Computed values

crystal	symmetry	theory	lowest zone-center optical phonon frequency [cm^-1]	highest Γ-point phonon frequency including LO–TO splitting [cm^-1]	average frequency of the IR-active modes [cm^-1]
AlNaS2	#122	r2SCAN+rVV10	99	529	158